Calculated properties

RbK5P2 (space group P3m1) (-0.75% biaxial strain in the (0001) plane) was studied in AK13, where its theoretical min. direct gap equals 3.841 eV.

HgYOSe (space group C2) was studied in HSE06, where its theoretical min. direct gap equals 2.531 eV.

Sc2ZnGa (space group Fm-3m) was studied in PBEsol, where its lowest zone-centre optic mode frequency (negative when imaginary) equals 149.2 1/cm.

Within TPSS, MoW2N3 (space group R32) is found to have a density of states N(E) averaged over approximately EF ± 0.2 eV of 0.515 states/eV per atom.

KOsF6 (space group R-3m) was studied in vdW-DF-C09, where its lowest zone-centre optic mode frequency (negative when imaginary) equals -66.53 1/cm.

Rb2LaYTe4 (space group P2/m) was studied in PBEsol, where its elastic Debye temperature θD equals 177.3 K.

Sn2Pb3S3Se2 (space group R-3m) was studied in PET-MAD-S 1.6 (machine-learned potential), where its lowest zone-centre optic mode frequency (negative when imaginary) equals 23.56 1/cm.

Within PBEsol, CaZn2Al2 (space group I4/mmm) is found to have a ρ × λ parallel to the c axis of 12.07 10⁻¹⁶ Ω m².

Within LDA, antiperovskite Y3TlC (space group Pm-3m) is found to have a lowest zone-centre optic mode frequency (negative when imaginary) of 79.98 1/cm.

AlNiCu2 (space group Pmm2) (on the lattice of IrNiCu2) was studied in r²SCAN, where its theoretical band-gap energy equals 0.0 eV.

ZrAuZn4 (space group P6/mmm) (+0.8% biaxial strain in the (11-20) plane) was studied in r²SCAN, where its volume equals 16 Å3/atom.

Within HSE06, Hf2N2S (space group P63/mmc) is found to have a theoretical band-gap energy of 1.8 eV.